Computed values

HSE06@PBE gives PbSi2C3 (space group P63mc) a calculated Eg of 1.3 eV. AM05 predicts that KO6TaTi2 (space group P4mm, #99) (at 15 gigapascals) (remark: not the ground state) has a DOS near EF (about ±0.2 eV) of 0.271 states/eV per atom, a degree of spin polarisation around EF of 74.49 % and a maximum local spin moment of 1.189 Bohr magnetons. PBE predicts that Sc3AlGe (space group Pm-3m) has a calculated density of 3.085 g/cm³, a mean NN distance of 2.716 angstrom, a unit-cell parameter a of 5.016 angstrom and a Ge-site bond length averaged over the 6 nearest neighbours of 2.508 angstrom. PBE+U gives Ba2CaO6Te (space group I4/m, #87) a relative permittivity εr (electronic contribution, averaged over directions) of 3.966, a n_avg (long-wavelength limit, mean over directions) of 1.992 and an optical birefringence (extraordinary minus ordinary) of 0.008. r2SCAN predicts that BiGaSe2Te (space group Cm, #8) (remark: doubtful: it includes the strain energy of another functional's geometry) has a formation energy of -0.4 eV/atom. PBEsol gives GeSi5 (space group C2/m, #12) (uniaxial [001] strain of -1.5%) an energy difference ΔE with respect to the unstrained lattice of 2.840 meV per atom and a longitudinal stress in uniaxial tension (+) or compression (−) of -2.952 GPa. PBEsol gives Cd3Zn3S5Se (space group P3m1) a unit-cell parameter a of 3.977 angstrom, a c-axis lattice parameter of 19.68 angstrom, a calculated density of 4.758 g/cm³ and a mean NN distance of 2.381 angstrom. revTPSS predicts that Br3CsCu2 (space group Cmcm, #63) (in the CsCu2Cl3 lattice) has a me* of 0.34 m_e. PET-OMat-S (machine-learned potential) predicts that Mg4S2SeTe (space group P2/m, #10) has a volume of 21 Å³ per atom. vdW-DF-cx gives GeSc4Te7 (space group P-3m1) (-0.8% biaxial strain in the (0001) plane) a volume of 29 Å³ per atom. PBE predicts that Cu3Pt (space group Pm-3m, #221) has a volume of 13 Å³ per atom. PBEsol gives NaScF4 (space group P-6) (+2% biaxial strain in the (11-20) plane, other dimensions held) a calculated direct gap Eg,dir of 5.858 eV. PBEsol+U gives HfO8TiZr2 (space group Pm, #6) a calculated direct gap Eg,dir of 3.162 eV. r2SCAN predicts that TiTa (space group Cmmm) (-1.6% uniaxial strain along [100]) has a volume of 17 Å³ per atom. PBE gives BrSbZn2 (space group R-3m, #166) a DOS near EF (about ±0.2 eV) of 0.285 states/eV per atom and a Fermi-surface average of vF of 7.756 10⁵ m/s. PBEsol predicts that AlNb6Pt (space group Pm-3, #200) (remark: doubtful) has a DOS near EF (about ±0.2 eV) of 1.449 states/eV per atom.